Task: estimate the MACE-MPA-0 (machine-learned potential) result for Hf₃SnO₈ (No. 3).
Answer: formation energy referenced to the Pbcn phases of SnO₂ and HfO₂ 20.30 meV/atom